Compound, System, Method, Result
gaseous PbI3⁻, "singlet, anion of: lead triiodide", ωB97X-D3(BJ), ZPE correction 0.037 eV
gas-phase reaction Pt(C2H4)(CO)3 → Pt(CO)3 + C2H4, -, PBE0-D3(BJ), reactant Pt-C distance to the leaving group 2.317 Å; total Mayer-Wiberg bond order to the leaving ligand 0.54; sum of Bader atomic charges over the leaving ligand in the reactant 0.05 e; electronic dissociation energy with fragments kept at their geometries in the reactant 119 kJ mol⁻¹